We ran DFT-PBEsol on YSc$_2$InN$_4$ in P4mm (-2.25% biaxial strain in the (001) plane) and found that its cell volume per atom is 12.1 Å^3/atom.
We ran HSE06@PBE on ordered Ba$_{0.5}$Sr$_{0.5}$P$_2$O$_6$ in P2/m (+1.5% shear strain between [100] and [010]) and found that its calculated E$_{gap}$ is 7.03 eV.
We ran DFT-PBEsol on AgIn$_2$Sn$_2$ in I4mm (-0.75% biaxial strain in the (001) plane) and found that its density of electronic states g(E) within roughly 0.2 eV on either side of the Fermi level is 0.455 states/eV per atom.
We ran SevenNet-l3i5+D3(BJ) (machine-learned potential) on TiSiO$_4$ in P2 (-0.8% uniaxial strain along [010]) and found that its energy difference ΔE with respect to the unstrained lattice is 0.088 meV atom⁻¹ and its uniaxial tensile stress (negative in compression) is -0.254 GPa.
We ran DFT-PBEsol on In2AlN3 in Cmc21 (-2% uniaxial strain along [010]) and found that its a-axis length is 10.26 angstrom, its lattice parameter b is 5.744 angstrom, its c is 5.471 angstrom, its ρ is 6.153 g/cm^3, its mean NN distance is 1.976 angstrom and its shortest bond length from In to its first coordination sphere is 2.142 angstrom.
We ran DFT (LDA) on HfGeO$_4$ in Cmmm and found that its static k value is 19.3.
We ran vdW-DF-cx on Sc5Al2P7 in C2/m (+2% biaxial strain in the (010) plane) and found that its density of electronic states g(E) within roughly 0.4 eV on either side of the Fermi level is 0.167 states/eV per atom, its energy difference ΔE with respect to the unstrained lattice is 10.18 meV atom⁻¹ and its mean in-plane stress σ$_∥$ (positive = tensile) is 4.328 GPa.
We ran vdW-DF2 on Y$_2$Al$_3$BN$_6$ in P3m1 (on the lattice of Sc2Al3BN6) and found that its calculated minimum direct energy gap is 1.848 eV.
We ran DFT (r2SCAN) on TaPbS2 in P63/mmc and found that its cell volume per atom is 21.9 Å^3/atom.
When ordered ZnS$_{0.25}$Se$_{0.25}$Te$_{0.5}$ in P$\bar{4}$2m is calculated with DFT (r2SCAN), the cell volume per atom is 24.7 Å^3/atom.
When Rb$_2$SeCl$_3$I$_3$ in R3m (at 2 GPa) is calculated with DFT-PBEsol, the relative change in volume ΔV/V$_0$ is -11.70 %.
We ran DFT-PBE on AgIn$_2$ in I4/mmm (at 1.5 GPa) and found that its relative change in volume ΔV/V$_0$ is -2.905 %.
When PbSrHf$_2$O$_6$ in P4mm is calculated with SevenNet-0 (machine-learned potential), the cell volume per atom is 14.4 Å^3/atom.
When Cu4InGa3O8 in C2/m (+1.6% biaxial strain in the (001) plane) is calculated with DFT (LDA), the d$_{max}$ from Cu to its first coordination shell is 1.832 angstrom and the strain perpendicular to the (001) plane is -1.736 %.
We ran PW91 on ZrTaC$_2$ in P4/mmm and found that its density of electronic states g(E) within roughly 0.2 eV on either side of the Fermi level is 0.289 states/eV per atom and its mean Fermi speed is 7.356 10⁵ m/s.
When BaLiTeF in P4/nmm is calculated with DFT-PBE, the hole effective mass m$_h$* harmonically averaged over directions is 0.649 m0.
Measurements on BP (phase not stated) find a formation enthalpy of -27.6 kcal/mol (298 K, crystalline, fluorine bomb calorimetry). When BP in P63/mmc is calculated with rVV10, the ΔH$_f$ is -0.07 eV atom⁻¹.
When ordered In$_{0.5}$Al$_{0.25}$Ga$_{0.25}$As in P3m1 is calculated with hybrid DFT (HSE06), the calculated E$_{gap}$ is 0.82 eV.
When Bi$_3$ScO$_6$ in P3m1 is calculated with SevenNet-0 (machine-learned potential), the cell volume per atom is 14.6 Å^3/atom.
We ran DFT-PBE on HfFe$_5$Sn$_2$Ge$_2$ in Cm (+3% biaxial strain in the (100) plane) and found that its a-axis length is 8.993 angstrom, its lattice parameter b is 5.539 angstrom, its c is 7.384 angstrom, its ρ is 8.243 g/cm^3, its mean NN distance is 2.578 angstrom and its shortest bond length from Ge to its first coordination sphere is 2.583 angstrom.
When ordered LiBr$_{0.75}$Cl$_{0.25}$ in Pm$\bar{3}$m (+3.38% shear strain between [001] and [110]) is calculated with PET-OMat-S+D3(BJ) (machine-learned potential), the energy difference ΔE with respect to the unstrained lattice is 1.488 meV atom⁻¹ and the shearing stress (τ) is 0.770 GPa.
We ran DFT-PBEsol on In$_2$SbBi in R3m (+1.6% biaxial strain in the (0001) plane, other dimensions held) and found that its mean NN distance is 2.876 angstrom, its shortest bond length from Bi to its first coordination sphere is 2.917 angstrom and its d$_{max}$ from Bi to its first coordination shell is 2.925 angstrom.
We ran DFT-PBE on ordered MnP$_{0.5}$As$_{0.5}$ in Pmc2$_1$ and found that its cell volume per atom is 13.1 Å^3/atom.
When Sn$_6$SSe$_3$Te$_2$ in P3m1 is calculated with HSE03 (remark: doubtful: the step to a band edge, which was taken from another method's bands, may not hold here), the calculated E$_{gap}$ is 0.00 eV.